Simulation summary

Within WC, tetragonal Co1 Mn1 Zn2 in I4/mmm (at 3 GPa) is found to have a net moment of 1.07 μB/atom.
tetragonal Ge1 Rh2 Si1 Sr2 in P4mm was studied in TPSS, where its density of states within about 0.2 eV of the Fermi level equals 0.544 states/eV per atom.
rhombohedral C3 Ge3 Si4 in R3m (uniaxial strain ∥ [11-20]: +3%) was studied in DFT (r2SCAN), where its density of states within about 0.2 eV of the Fermi level equals 0.112 states/eV per atom, its energy relative to the unstrained cell equals 6.145 meV/atom and its uniaxial stress, positive in tension equals 4.672 GPa.
SnGeP2 in I-42d was studied in PET-MAD-S 1.6 (machine-learned potential), where its energy of formation equals 0.17 eV/atom.
Within r2SCAN+rVV10, RbYIn2Br6 in R3 (on the lattice of RbYIn2Cl6) is found to have a hole mass (harmonic mean over directions) of 1.118 m_e.
Within AM05, tetragonal Ca1 O6 Sn2 Sr1 in P4/mmm is found to have a mean electron mass of 0.17 m_e.
Within DFT-PBEsol, monoclinic Co5 Fe2 Ni5 in C2/m is found to have a lowest optical phonon at the zone centre (negative if imaginary) of 158.8 cm⁻¹.
monoclinic S6 Sn2 W1 in C2/m was studied in rev-vdW-DF2, where its density of states within about 0.2 eV of the Fermi level equals 0.528 states/eV per atom.
Within WC, 1T-palladium diselenide (uniaxial strain ∥ [0001]: +1.2%) is found to have a density of states within about 0.2 eV of the Fermi level of 0.410 states/eV per atom and a mean Fermi velocity of 4.974 10⁵ m/s.
rhombohedral Ag3 Bi2 K1 Rb2 in R-3m was studied in DFT (r2SCAN), where its energy of formation equals -0.32 eV/atom.
Y2TaN3O in Immm (at 5 GPa) was studied in CHGNet 0.3.0 (machine-learned potential), where its volume equals 13.3 Å³/atom.
Within AM05, orthorhombic Hg1 Pb2 Se1 Te2 in Imm2 (remark: doubtful: it includes the strain energy of another functional's geometry) is found to have an energy of formation of -0.26 eV/atom.
monoclinic Co1 Fe10 Pd1 in C2/m (uniaxial strain ∥ [010]: -2%) was studied in PET-OMat-S (machine-learned potential), where its energy relative to the unstrained cell equals 2.032 meV/atom and its uniaxial stress, positive in tension equals -2.706 GPa.
Within DFT-PBEsol, tetragonal Ag1 Mn1 Te4 Tl2 in I-42m is found to have a net moment of 0.50 μB/atom.
hexagonal Fe1 Ge1 Ti1 in P63/mmc was studied in PET-OMat-S (machine-learned potential), where its energy of formation equals -0.40 eV/atom.
orthorhombic carbon disulfide in Cmce (at 1 GPa) was studied in r2SCAN+D4, where its volume equals 23.3 Å³/atom.
G-phase MnAl12 (uniaxial strain ∥ [111]: +0.75%) was studied in DFT (r2SCAN), where its volume equals 15.7 Å³/atom.
Within DFT (LDA), rhombohedral H1 S2 Sb1 in R3m is found to have a density of states within about 0.2 eV of the Fermi level of 0.651 states/eV per atom and a mean Fermi velocity of 4.506 10⁵ m/s.
trigonal Be1 Pb1 Te4 Zn2 in P3m1 was studied in DFT-PBEsol, where its reflectance at 589 nm equals 34.62 %, its refractive index at 589 nm equals 3.817, its extinction coefficient at 589 nm equals 0.389, its refractive index at 193 nm equals 1.191 and its extinction coefficient at 193 nm equals 2.246.
Within DFT (r2SCAN), trigonal sodium hexafluoroiridate(IV) in P-31m (ε_biax = -0.5% in the (0001) plane) is found to have a volume of 13.1 Å³/atom.
ScIrRu2 in P4/mmm was studied in LAK, where its density of states within about 0.2 eV of the Fermi level equals 1.089 states/eV per atom and its mean Fermi velocity equals 4.132 10⁵ m/s.
Experimentally, ZrSi (Pnma) has a formation enthalpy of -37 kcal/mol (FeB type, 298 K). FeB-type zirconium monosilicide was studied in DFT (LDA) (remark: doubtful: it includes the strain energy of another functional's geometry), where its energy of formation equals -1.02 eV/atom.
tetragonal Cr1 Ti8 in I4/mmm was studied in mBEEF, where its density of states within about 0.2 eV of the Fermi level equals 1.770 states/eV per atom.
Within MACE-MPA-0 (machine-learned potential), orthorhombic Bi2 O6 Te1 in Cmce (uniaxial strain ∥ [010]: +2%) is found to have an energy relative to the unstrained cell of 1.648 meV/atom and a uniaxial stress, positive in tension of 1.913 GPa.
KAg3CdC6N6 in P312 was studied in DFT (LDA) (remark: doubtful: it includes the strain energy of another functional's geometry), where its energy of formation equals 0.31 eV/atom.
AlB2-type tantalum diboride was studied in DFT-PBEsol, where its density of states within about 0.2 eV of the Fermi level equals 0.326 states/eV per atom and its mean Fermi velocity equals 8.903 10⁵ m/s.
trigonal Ge2 Ni2 Ru5 Si2 in P3m1 was studied in DFT (r2SCAN), where its volume equals 13.5 Å³/atom.
CoIn2 in P6222 (at 7.5 GPa) was studied in PET-OMAD-S (machine-learned potential), where its enthalpy relative to the Fddd structure equals 5.990 meV/atom.
rhombohedral magnesium thioaluminate in R-3m was studied in HSE06+D3, where its bulk modulus equals 36 GPa.
monoclinic C16H28CuN2O2 in C2/c was studied in DFT (r2SCAN), where its largest spin moment on one atom equals 0.614 μB.
orthorhombic C1 F1 N1 in Imm2 was studied in DFT (LDA) (remark: doubtful), where its mean electron mass equals 0.83 m_e.
Within GFN1-xTB (tight binding), trigonal C1 Ge4 Si1 in P3m1 (at 5 GPa) is found to have a density of states within about 0.2 eV of the Fermi level of 0.137 states/eV per atom.